* α-cristobalite SiO2(101) with 4.9 single silanols per nm², band of the antisymmetric C-H stretch of CH3 bonded to C (4 modes per cell) at the reacting site after the step O-H* + Hf(MeCp)2Me(OMe) → O-Hf(MeCp)2Me* + MeOH, 1.6 nm² cell: GGA-PBEsol (remark: not checked against measurements; the product may have lower forms; rough, from few k-points) IR band intensity per simulation cell (sum over both field directions parallel to the surface) 19 km/mol